DFT results

## orthorhombic dicalcium silicide
r2SCAN+rVV10 results
density ρ: 2.20 g/cm³
formation energy with respect to competing phases: -45 meV atom⁻¹
cohesion energy: 3.65 eV/atom
experiment: density = 2.17 g/cm³ (PbCl2 type)

## Hg₂SnGeAs₄(100) surface in No. 82
r²SCAN results
r2SCAN-calculated energy of nondissociative adsorption of CO₂: -0.08 eV

## ZnGa₂SiAs₄ in No. 121
r²SCAN results
density ρ: 5.00 g/cm³
formation energy with respect to competing phases: 1 meV atom⁻¹
cohesion energy: 3.28 eV/atom

## Co₃H in No. 194
r²SCAN results
Wulff shape elongation: 1
particle flatness (Wulff model): 1.43
surface area fraction of the dominant form on the equilibrium crystal shape: 35.6 %
average surface energy γ_avg of the Wulff particle: 1.92 J m⁻²
energy of formation of a 5 nm nanocrystal: 0.182 eV/atom
sphericity Ψ of the equilibrium particle shape: 0.91